## MgZr3N4 (I4/mmm)
r²SCAN results
bulk resistivity at room temperature: 21.3 μΩ·cm

## Hf3TaN4 (P-6m2)
r²SCAN results
bulk resistivity at room temperature: 38.6 μΩ·cm

## Ti2Mo2C3N (Cmmm)
GGA-PBEsol results
bulk resistivity at room temperature: 28.9 μΩ·cm

## CaLaIrCu (P3m1)
GGA-PBEsol results
bulk resistivity at room temperature: 27.9 μΩ·cm

## Mg2YPd3 (P4/mmm)
GGA-PBEsol results
bulk resistivity at room temperature: 10.0 μΩ·cm

## W2NbSb (P42/mmc)
GGA-PBEsol results
bulk resistivity at room temperature: 19.9 μΩ·cm

## WNi3 (P63/mmc)
GGA-PBEsol results
bulk resistivity at room temperature: 35.4 μΩ·cm

## VW2 (P-3m1)
GGA-PBEsol results
bulk resistivity at room temperature: 4.3 μΩ·cm

## Hf4CN3 (I4/mmm)
GGA-PBEsol results
bulk resistivity at room temperature: 12.3 μΩ·cm

## Sc2SnTe (R3m)
GGA-PBEsol results
bulk resistivity at room temperature: 48.0 μΩ·cm

## Zr3Al (Pmmn)
r²SCAN results
bulk resistivity at room temperature: 97.1 μΩ·cm
experiment: Zr3Al (Pm-3m): resistivity = 93 μΩ cm (293 K)

## WZrSi2 (P21/m)
r²SCAN results
bulk resistivity at room temperature: 81.2 μΩ·cm

## TiZn3 (P63/mmc)
r²SCAN results
bulk resistivity at room temperature: 29.3 μΩ·cm

## Zr4GeC2P (P-6m2)
GGA-PBEsol results
bulk resistivity at room temperature: 31.4 μΩ·cm

## BaYSb (P4/nmm)
GGA-PBEsol results
remark: doubtful
bulk resistivity at room temperature: 264.3 μΩ·cm

## W6ZnSi (Pm-3)
GGA-PBEsol results
bulk resistivity at room temperature: 22.0 μΩ·cm

## SrZnInAl2 (Imm2), on the lattice of SrZnInGa2
GGA-PBEsol results
bulk resistivity at room temperature: 14.3 μΩ·cm

## Hf2MoPd (Fm-3m)
r²SCAN results
bulk resistivity at room temperature: 11.2 μΩ·cm

## Ta2Nb2CN (P-3m1), on the lattice of Ta2Mo2CN
r²SCAN results
bulk resistivity at room temperature: 16.5 μΩ·cm

## Ti4CN (I-4m2)
GGA-PBEsol results
bulk resistivity at room temperature: 26.3 μΩ·cm

## CaAl2SiSn (P3m1)
GGA-PBEsol results
bulk resistivity at room temperature: 49.3 μΩ·cm

## Ti2GaN (R3m)
GGA-PBEsol results
bulk resistivity at room temperature: 22.2 μΩ·cm

## Ba2AuO4 (I4/mmm)
r²SCAN results
remark: doubtful
bulk resistivity at room temperature: 60.0 μΩ·cm

## YRu2GaSi (I4mm)
GGA-PBEsol results
bulk resistivity at room temperature: 45.9 μΩ·cm